| Formula | Symmetry | Theory | Result |
|---|---|---|---|
| Zr₇Al₄C₁₀ | P3̄m1 | r2SCAN | volume 12.5 Å³/atom |
| Mn₃TaO₈ | P1 | HSE06 | calculated bandgap energy 2.15 eV |
| Cu₂CdSiO₄ | I4̄2m | r2SCAN | formation energy per atom -1.49 eV atom⁻¹ |
| Zn4Ta2O9 | P-3c1 | r2SCAN | compression modulus 178 GPa |